Calculated properties

aqueous OH⁻ etching of the Si-O bond of Si(OH)3-OH (1 M etchant, no further explicit water, associative path) was studied in ωB97M-V/SMD//B3LYP-D4 (remark: this method missed its lab check; with so few waters the separated reactants lie too high, so the etchant seems too reactive), where its ΔEel(separated reactants → reactant complex) equals -85.9 kJ/mol, its Eel(TS1, Si-O formation) − Eel(separated reactants) equals -38.3 kJ/mol, its electronic energy ΔE of the addition intermediate referenced to the free reactants equals -85.0 kJ/mol, its second-step (Si–O bond scission) transition-state electronic energy relative to the reactants at infinite separation equals -38.3 kJ/mol and its electronic energy of the product complex relative to the isolated reactants equals -86.1 kJ/mol.
The point defect La(Ru) in tetragonal Ru2Al3 (I4/mmm) (chemical-potential range limited by precipitation of the pure elements or by vacancies forming spontaneously, without other compounds as competing phases) was studied in optB86b-vdW on r2SCAN geometries (remark: not checked against measurements), where its solution energy of La under Ru-rich conditions, relative to bulk La equals 4.17 eV and its solution energy of La under Al-rich conditions, relative to bulk La equals 2.50 eV.
A surface O atom (bonded to Si, and to Mo of the adsorbate; 0.2 Å below the adsorbate-free surface's top heavy atom) beside the adsorbed product of the step O-Mo(NtBu)2(NMe2)* + H2O → O-Mo(NtBu)(NHtBu)(NMe2)(OH)* (earlier: Mo(NtBu)2(NMe2)2 binds at O-H and loses NMe2 as HNMe2) on low-cristobalite SiO2 (101) facet terminated by single silanols at 4.9/nm² (surface concentration Γ = 0.61 nm⁻²) was studied in r2SCAN ΔSCF on r2SCAN+rVV10 geometries (remark: its lab check passed, but had no case like this; the product may have lower forms), where its binding energy Eb of the oxygen 1s level with respect to the vacuum level of the surface without adsorbates (calibrated to one measured line) equals 536.63 eV, its O 1s core-level shift with respect to the substrate line equals -1.34 eV, its initial-state term of ΔEB(O 1s) relative to the substrate line equals -0.32 eV and its final-state term of ΔEB(O 1s) relative to the substrate peak equals -1.02 eV.
A C(Si)-Ti(Si) pair in β-Si3N4 (charge +1, spin 1/2, about C1 symmetry, nucleus: N with 3 Si at 1.74 to 1.75 Å, 2.81 Å from the atom with the most spin) was studied in HSE06, where its p-orbital spin population in the atom's PAW sphere equals 0.042 electrons.
Within r2SCAN, Cd on Ga's site in beta-Ga2O3 (C2/m) (on the Ga site with 6 O neighbours at a mean 2.00 Å, net spin 2 μB at charge +1 and 1 μB at charge 0) (remark: such values missed their lab check) is found to have an effective vibrational energy ħΩ of the charge +1 state along the +1/0 configuration coordinate of 31 meV, a reorganization energy in charge state 0, from the optimized geometry of charge state +1 of 0.51 eV, a Huang–Rhys factor for lattice relaxation after the charge-state change +1 → 0, evaluated in charge state 0 of 9.5, an effective vibrational energy ħΩ of the charge 0 state along the +1/0 configuration coordinate of 37 meV and a photoluminescence linewidth at 0 K for recombination of a conduction-band electron with the defect in charge state +1 of 0.41 eV.
Within LC-ωPBE-D3(BJ)/SMD//B3LYP-D4, the Si-H bond of Si(OSiH3)2(SiH3)-H, a model cluster for native silicon oxide, oxidized by aqueous H2O2 with added NH3 (microsolvated by 3 additional waters, 1 M etchant with its components preassociated, oxidation via a stepwise route) (remark: this method missed its lab check) is found to have a free energy of activation ΔG_act (25 °C, max. rise from reactants or any prior minimum) of 102.0 kJ/mol and a log10(k_Eyring/s⁻¹) per bond at 25 °C with 1 mol/L pre-associated etchant of -5.1.
the reaction of the OH⁻ anion with In(OH)2(H2O)–AsH2 (model compound for InAs) that cleaves the In–As linkage in water (hydrolysis in 1 M etchant with 4 extra explicit solvent waters) was studied in LC-ωPBE-D3(BJ)/SMD//B3LYP-D4 (remark: this method missed its lab check; includes the metal's uptake of water; the metal may hold too few waters), where its G_rel of the reactant complex (RC) at 25 °C, with the infinitely separated reactants set to zero equals -38.1 kJ/mol, its Gibbs energy of TS-1 relative to the free reactants, In-As breaks, at 25 °C equals 66.7 kJ/mol, its free energy of intermediate INT relative to the separated reactants, cleaved bond and no new ligand other than water on the metal, 25 °C equals 56.0 kJ/mol, its ΔG of TS2 vs. separated reactants (H transfer, 25 °C) equals 66.9 kJ/mol and its Gibbs free energy of the product complex relative to the separated reactants at 25 °C equals 0.3 kJ/mol.
Within PBEsol, an α-In2Se3-type Al2SSe2 monolayer ordered S-Al-Se-Al-Se upward (reversed polarity (4-fold metal at top), cell clamped to the polar one (4-fold metal at bottom)) (remark: not checked against measurements) is found to have a VBM relative to the vacuum level above of -4.787 eV and an E_CBM − E_vac (top side) of -3.051 eV.